Q: What does TM give for Sc2TiInO (P4/mmm)?
A: The density of states within about 0.2 eV of the Fermi energy is 0.686 states/eV per atom, the spin polarization near the Fermi level is -8.77 % and the largest single-site spin moment (m_max) is 0.418 Bohr magnetons.

Task: estimate the SCAN result for TaZrTi2N4 (Pmm2).
Answer: density of states within about 0.2 eV of the Fermi energy 0.419 states/eV per atom